Simulation summary

formula	space group	functional	mean plasma frequency [eV]
Ni3B (trinickel boride)	Pnma	r²SCAN, from the Fermi surface	3.56
Bi2Te3-type indium sesquitelluride	-	r²SCAN+rVV10, from the Fermi surface	2.40
Ti4BaS8	R-3m	r²SCAN, from the Fermi surface	2.39
Sn3In2Rh6B2	P-62m	r²SCAN, from the Fermi surface	3.59
LaPdP	P63/mmc	r²SCAN, from the Fermi surface	1.58
BaSr2Ge2N2	P21/m	r²SCAN+rVV10, from the Fermi surface	2.19
GaRuY	Pnma	r²SCAN, from the Fermi surface	3.16
Hf5AlPb2	I4/mcm	r²SCAN+rVV10, from the Fermi surface	2.38
TiMgH4	R-3m	r²SCAN, from the Fermi surface	3.74
Pd6S	P-31c	r²SCAN+rVV10, from the Fermi surface	3.42
B19 CuNiTi2	Pmm2	r²SCAN, from the Fermi surface	3.35
B2 IrY	-	r²SCAN, from the Fermi surface	3.70
ThAsTe2	Cmcm	r²SCAN+rVV10, from the Fermi surface	5.87
FeLaGe3	I4mm	r²SCAN, from the Fermi surface	3.31
IrNi2Nb	Pmmn	PBEsol, from the Fermi surface	2.25
Pt2Li5	Ibam	r²SCAN+rVV10, from the Fermi surface	4.63
Sc3B4	R-3m	r²SCAN, from the Fermi surface	4.25
Pt2Sr2I	P6_3/mmc	r²SCAN+rVV10, from the Fermi surface	2.83
ScB (scandium monoboride)	R-3m	r²SCAN, from the Fermi surface	4.01
Ir2Ru2NdB4	P4_2	r²SCAN+rVV10, from the Fermi surface	2.24
LaPdH4	P-6	r²SCAN+rVV10, from the Fermi surface	3.33
CrB-type yttrium monosilicide	Cmcm	PBEsol, from the Fermi surface	3.74
Hg2Ag3Y3	P-62m	r²SCAN, from the Fermi surface	3.49
ThLaP2	R-3m	r²SCAN, from the Fermi surface	4.27